Compound	System	Theory	Remark	Result
the second intermediate in the aqueous cleavage of the Si-O bond of Si(OH)F2-OH by F⁻ with NH4⁺	3 further explicit waters, etchant at 1 mol/L, its parts already together, associative path; at this point: adduct	ωB97M-V/SMD//B3LYP-D4	-	bond order (Wiberg) of the Si–O linkage to the departing fragment 0.42; IAO atomic charge at the Si centre 2.02 e; IAO atomic charge on the departing O atom -0.72 e
SiF₄ + SiH(CH₃)₃ → SiHF₃ + SiF(CH₃)₃ (gas-phase ligand exchange)	-	transition-state theory with Eckart tunneling on CCSD(T)//ωB97X-D3(BJ)	not checked against measurements	log10 of the bimolecular rate constant in cm³/(molecule·s) at 100 °C (high-pressure limit) -36.7; log10 of the bimolecular rate constant in cm³/(molecule·s) at 200 °C (high-pressure limit) -31.9; log10 of the bimolecular rate constant in cm³/(molecule·s) at 300 °C (high-pressure limit) -28.7; log10 of the bimolecular rate constant in cm³/(molecule·s) at 400 °C (high-pressure limit) -26.5
Ar at the Σ5 (210)/[001] symmetric tilt GB in body-centred cubic Mo	one solute atom per 0.89 nm²	RPBE	the same calculation in r2SCAN missed its lab check	segregation energy at the most stable site, relative to a substitutional site in bulk Mo (negative = favorable segregation) -1.88 eV
amorphous In-Ga-Zn oxide (In:Ga:Zn = 2:1:3)	Ga atom (bonded to 5 O; 3.29 Å from the defect) at two interstitial H from a split H2 (charge 0; as one H on metal and a hydroxyl; the metals nearest to either H are Zn at 1.7 Å, Zn at 1.8 Å, Zn at 2.2 Å, In at 2.6 Å and In at 2.8 Å)	r²SCAN	such values missed their lab check; a learned potential made the glass	C_Q(⁷¹Ga) -9.8 MHz; EFG asymmetry parameter η 0.63
baddeleyite (zirconia)	Ca at the Zr position next to Ta at the Zr position, charge 0, spin 1/2, about C1 symmetry	r2SCAN on HSE06 geometries	this charge is never the stable one	integrated spin density summed over all Ca sites 0.00 electrons; integrated spin density summed over all O sites 1.04 electrons; integrated spin density summed over all Ta sites 0.00 electrons; integrated spin density summed over all Zr sites -0.04 electrons
S-decorated O vacancy near the interface of amorphous Al₂O₃ on amorphous SiO₂	0.6 Å into the amorphous Al2O3 from interface 1	HISS	one site in one model; includes a wider rearrangement of the stack; its depth differs with its charge; the same calculation in HSE06 missed its lab check	thermodynamic transition level ε(+2/0) relative to the valence band maximum of amorphous Al₂O₃ 2.05 eV
Si (silicon)	Au on a lattice site next to Se on a lattice site, in its lowest form at each charge	HSE	-	ΔE^f (q = 0, hydrostatic, ΔV/V0 = -1.5%) 76 meV; ΔE^f (q = 0, hydrostatic, ΔV/V0 = +1.5%) -77 meV; formation energy shift for q = 0 under -2% in-plane biaxial strain on (001), energetically preferred orientation 19 meV; formation energy shift for q = 0 under +2% in-plane biaxial strain on (001), energetically preferred orientation -238 meV; formation energy at -1% strain under [110] uniaxial stress relative to the unstrained crystal, charge state 0, energetically most favourable orientation -30 meV; formation energy at +1% strain under [110] uniaxial stress relative to the unstrained crystal, charge state 0, energetically most favourable orientation -74 meV
4H-silicon carbide	missing C atom next to the H interstitial, on the quasi-cubic site of C, net spin 0 μB at charge +1 and 1 μB at charge 0	HISS + one-dimensional multiphonon theory with HSE06 coupling	other routes probably dominate; such values missed their lab check badly, and real capture can be far faster	direct nonradiative multiphonon electron capture cross section at T = 300 K, initial charge state +1 1.8e-18 cm²